| Formula | Space group | Method | Result |
|---|---|---|---|
| MgAl2P2 | P63/mmc | r²SCAN+rVV10 | calculated density 2.41 g/cc; energy relative to competing phases 101 meV atom⁻¹; crystal binding energy relative to isolated atoms 3.85 eV per atom |
| Hg3SO4 | P21/m | r²SCAN+rVV10 | calculated density 7.82 g/cc; energy relative to competing phases 45 meV atom⁻¹; crystal binding energy relative to isolated atoms 2.99 eV per atom |
| Zr5Te4 | I4/m | r²SCAN+rVV10 | mean absorption cross section per unit volume of a small sphere in water at wavelengths from 700 to 1350 nm 7.2 μm² per μm³; mean absorption cross section per unit volume of a small sphere in water at wavelengths from 400 to 700 nm 19.4 μm² per μm³ |
| Zn3CuSc2 | R-3m | DFT-r2SCAN | formation energy from the elements -0.36 eV per atom |